{"compound": "OH-terminated amorphous SiO2 (4.1 OH nm⁻²)", "system": "reaction O-[C5H13O2Si]* + Hf(OtBu)4 → O-Hf(OtBu)3* + [C5H13O2Si]OtBu (Hf(OtBu)4 = tetrakis(tert-butoxo)hafnium) at a full inhibitor layer of trimethoxy(propyl)silane (bound by Si(nPr)(OMe)3 + H* → SiC5H13O2* + CH4O; 2.8 per nm²), A = 1.45 nm² per cell", "method": "rev-vdW-DF2//r2SCAN+rVV10", "remark": "not checked against measurements; from a constrained structure, not a true saddle; one patch of a glass that a learned potential made; the slab has a lower form", "transition-state energy relative to the separated reactants [eV]": 4.79, "ΔE‡ (from the adsorbed state) [eV]": 5.57}
{"compound": "OH-terminated amorphous HfO2 (6.7 OH nm⁻²)", "system": "reaction O-H* + HfCp(NMe2)3 → O-Hf(C5H5)(NMe2)2* + HNMe2 (HfCp(NMe2)3 = (cyclopentadienyl)tris(dimethylamido)hafnium) at a full inhibitor layer of trichloro(propyl)silane (bound by Si(nPr)Cl3 + H* → SiC3H7Cl2* + HCl; 2.5 per nm²), less one molecule per cell,, A = 1.19 nm² per cell", "method": "r2SCAN+rVV10", "remark": "not checked against measurements; a surface atom is drawn up, over an unknown barrier; from a constrained structure, not a true saddle; one patch of a glass that a learned potential made; the top may be a constrained point on the way into the layer", "transition-state energy relative to the separated reactants [eV]": 0.44, "ΔE‡ shift of the TS level by the inhibitor (inhibited − uninhibited, best site on each) [eV]": 2.17}